Computed values

DFT-r2SCAN predicts that cation–anion co-doped tetragonal HfO2 (P42/nmc) with La on 6.25% of cation sites and H on 3.12% of anion sites (stress-free, one quasi-random Hf30La2O62H2 cell) (remark: not checked against measurements; the tetragonal cell is distorted, and is tetragonal only on average) has a shortest cell edge in the pseudocubic setting of 5.097 angstrom, an intermediate axis length of the pseudocubic unit cell of 5.114 angstrom and a pseudocubic long-axis length of 5.213 angstrom.

DFT (LDA) predicts that polar orthorhombic Hf0.5Zr0.5O2 (space group 29) with cation-site Ba at 6.25% and compensating O vacancies on 3.12% of the O sublattice (clamped to the polar phase's (111) plane at +2% biaxial strain, in its own lowest orientation, one quasi-random Hf15Zr15Ba2O62 cell) (remark: not checked against measurements; the best-oriented polar phase is strongly distorted) has a shortest cell edge in the pseudocubic setting of 5.037 angstrom, an intermediate axis length of the pseudocubic unit cell of 5.108 angstrom and a pseudocubic long-axis length of 5.227 angstrom.

r2SCAN+rVV10 predicts that polar orthorhombic (Pca21) HfO2 with Y on 12.5% of the cation sites and compensating vacancies on 3.12% of the O sites (clamped to the polar phase's (001) plane at -2% biaxial strain, in its own lowest orientation, one quasi-random Hf28Y4O62 cell) (remark: not checked against measurements) has a shortest cell edge in the pseudocubic setting of 4.956 angstrom, an intermediate axis length of the pseudocubic unit cell of 5.139 angstrom and a pseudocubic long-axis length of 5.282 angstrom.

DFT-r2SCAN gives the antipolar Pbca phase of ZrO2 (clamped to the polar phase's (011) plane at +3% biaxial strain, in its own lowest orientation) (remark: not checked against measurements) a shortest cell edge in the pseudocubic setting of 5.050 angstrom, an intermediate axis length of the pseudocubic unit cell of 5.127 angstrom and a pseudocubic long-axis length of 5.445 angstrom.

DFT-PBEsol gives polar orthorhombic HfO2 (space group 29) with cation-site Nd at 6.25% and compensating O vacancies on 1.56% of the O sublattice (clamped to the polar phase's (001) plane at -2% biaxial strain, in its own lowest orientation, one quasi-random Hf30Nd2O63 cell) (remark: not checked against measurements) a shortest cell edge in the pseudocubic setting of 4.940 angstrom, an intermediate axis length of the pseudocubic unit cell of 5.149 angstrom and a pseudocubic long-axis length of 5.275 angstrom.

DFT-PBEsol gives antipolar orthorhombic (Pbca) ZrO2 with Ga on 6.25% of the cation sites and compensating vacancies on 1.56% of the O sites (clamped to the polar phase's (001) plane at +2% biaxial strain, in its own lowest orientation, one quasi-random Zr30Ga2O63 cell) (remark: not checked against measurements) a shortest cell edge in the pseudocubic setting of 4.932 angstrom, an intermediate axis length of the pseudocubic unit cell of 5.142 angstrom and a pseudocubic long-axis length of 5.352 angstrom.

r2SCAN+rVV10 gives antipolar orthorhombic (Pbca) ZrO2 with Y on 9.38% of the cation sites and V on 9.38% of the cation sites (stress-free, one quasi-random Zr26Y3V3O64 cell) (remark: not checked against measurements) a shortest cell edge in the pseudocubic setting of 5.021 angstrom, an intermediate axis length of the pseudocubic unit cell of 5.083 angstrom and a pseudocubic long-axis length of 5.249 angstrom.

DFT-PBEsol gives HfO2 in the orthorhombic Pbcn structure with 6.25% Sr and 6.25% Mo substitution on the cation sublattice (stress-free, one quasi-random Hf28Sr2Mo2O64 cell) (remark: not checked against measurements) a shortest cell edge in the pseudocubic setting of 4.982 angstrom, an intermediate axis length of the pseudocubic unit cell of 5.156 angstrom and a pseudocubic long-axis length of 5.625 angstrom.

DFT-PBEsol predicts that polar orthorhombic (Pca21) Hf0.5Zr0.5O2 with Ba on 3.12% of the cation sites and compensating vacancies on 1.56% of the O sites (clamped to the polar phase's (111) plane at -3% biaxial strain, in its own lowest orientation, one quasi-random Zr16Hf15BaO63 cell) (remark: not checked against measurements) has a shortest cell edge in the pseudocubic setting of 4.988 angstrom, an intermediate axis length of the pseudocubic unit cell of 5.030 angstrom and a pseudocubic long-axis length of 5.193 angstrom.

DFT-HSE06 gives tetragonal (P42/nmc) HfO2 co-doped with 12.5 at.% Sc and 6.25 at.% W (cation basis) (stress-free, one quasi-random Hf26Sc4W2O64 cell) (remark: not checked against measurements; the tetragonal cell is distorted, and is tetragonal only on average) a shortest cell edge in the pseudocubic setting of 5.051 angstrom, an intermediate axis length of the pseudocubic unit cell of 5.081 angstrom and a pseudocubic long-axis length of 5.222 angstrom.

DFT (LDA) gives monoclinic (P21/c) HfO2 with Sr on 6.25% of the cation sites and W on 6.25% of the cation sites (stress-free, one quasi-random Hf28Sr2W2O64 cell) (remark: not checked against measurements) a shortest cell edge in the pseudocubic setting of 5.075 angstrom, an intermediate axis length of the pseudocubic unit cell of 5.170 angstrom and a pseudocubic long-axis length of 5.218 angstrom.

DFT (LDA) predicts that antipolar orthorhombic (Pbca) Hf0.5Zr0.5O2 doped with 12.5 cat.% Sc, charge-compensated by oxygen vacancies on 3.12% of the O sites (clamped to the polar phase's (111) plane at -2% biaxial strain, in its own lowest orientation, one quasi-random Hf14Zr14Sc4O62 cell) (remark: not checked against measurements) has a shortest cell edge in the pseudocubic setting of 4.932 angstrom, an intermediate axis length of the pseudocubic unit cell of 5.008 angstrom and a pseudocubic long-axis length of 5.123 angstrom.